DFT results

compound, case, functional, remark, classical capture barrier from the configuration-coordinate curves (electron capture at charge -3) [eV], Marcus capture barrier (electron capture at charge -3) [eV]
monoclinic HfO2, "C interstitial defect (C_{i}), total spin moment of 1 μB in the -3 charge state and 0 μB in the -4 charge state, with a metastable structure in the -4 charge state", HISS, "one charge is never the lowest (negative U); the same atoms are lower as another defect; such barriers missed their lab check, and real ones can be far lower", 0.00, 0.00